Simulation summary

- InAl5N4P2 (space group Cm), Fe substituting for Al (site 3 of 5), 1 in 15: BEEF-vdW (remark: doubtful: it includes the strain energy of another functional's geometry) substitution energy 2.06 eV
- Ba1 O8 Ru1 V2 (101̄0) surface (space group P3̄m1), 4.8 Å film: r²SCAN mean distance to the nearest neighbour 1.776 Å, distance between the film's outermost nuclei 3.022 Å, shortest distance between two atoms 1.639 Å
- Cu2 Sn1 Te3 (space group Imm2): r²SCAN+SOC formation energy -0.17 eV per atom; vs measured: Cu2 Sn1 Te3 (phase not stated): formation enthalpy = -118.7 kJ/mol (298 K, EMF)
- As1 Ga1 In2 Sb2 (space group I4̄m2), neutral Ga-on-Sb antisite, 30-atom cell, from the pure elements: PET-OMAD-S (machine-learned potential) formation energy 1.16 eV
- Hg1 Mg2 Se2 Te1 (space group P3m1): r²SCAN volume 29.3 Å³ per atom
- Ag2 O2 Pd1 (010) surface (space group Immm), 9.0 Å film: LAK work function 4.97 eV
- Mg1 Pb1 Se2 (space group P1̄), neutral Se-site vacancy (next to 2 Mg and 4 Pb), 32-atom cell: SCAN0 calculated widest gap near the Fermi level 1.526 eV, calculated gap between filled and empty levels 1.526 eV
- Hg1 Se2 Te2 Zn3 (space group P3m1), substitutional P on the Se site (next to 4 Zn), 1 in 8: MACE-MPA-0 (machine-learned potential) substitution energy 1.16 eV
- Na5InS4 (space group P21/m), neutral S interstitial, 40-atom cell: r²SCAN largest shift of a host atom 1.117 Å
- Zr2CoSi (space group Pmc21): r²SCAN volume 17.2 Å³ per atom
- Ag2 Cu1 In4 (001) surface (space group C2/m), 5.4 Å film: HSE work function 4.18 eV
- Al3 Ca3 Ge2 Pd1 (space group P6̄2m): LDA formation energy -0.73 eV per atom
- 2H-NbS₂, substitutional Y on the Nb site, 1 in 8: mBEEF (remark: doubtful: the cells may differ in a second way, such as a distortion that only some of them made, so their differences needn't come from the stated change) density of states within about 0.4 eV of the Fermi level 0.491 states/eV per atom
- Sr2AgAl (space group P21/m), (010) surface, 7.0 Å film: GGA-PBEsol work function 2.84 eV
- Ag1 Al6 Cu1 (space group Fm3̄m), neutral Al-site vacancy, 32-atom cell: r²SCAN density of states within about 0.4 eV of the Fermi level 0.338 states/eV per atom
- WPd2 (space group Immm), (100) surface, 6.9 Å film: r²SCAN density of states within about 0.2 eV of the Fermi level 0.829 states/eV per atom
- Ga1 Hf3 Si1 Zr1 (space group C2): r²SCAN+SOC volume 19.2 Å³ per atom
- Ca1 Hf2 N4 Sc1 (space group Imma): r²SCAN density of states within about 0.4 eV of the Fermi level 0.163 states/eV per atom
- LaRu2B2 (space group Fddd), (010) surface, 6.8 Å film: GGA-PBEsol work function 4.05 eV
- Nb2Mo2O11 (space group R-3m), sheet, 1 layer: optB86b-vdW ionization energy 8.86 eV
- Au2 Ga2 Y1 (space group Cmme): r²SCAN+D3(BJ)+SOC density of states within about 0.4 eV of the Fermi level 0.390 states/eV per atom
- Ni3 Zr5 (space group P4̄m2): EAM (force field) highest zone-centre vibration of the computed cell 351.1 cm⁻¹
- Mo1 Ti4 (101) surface (space group I4/m), 8.7 Å film: r²SCAN work function 3.64 eV
- MoZnInF6 (space group P312), (11-20) surface, 5.5 Å film: LDA magnetic moment 0.33 μB per atom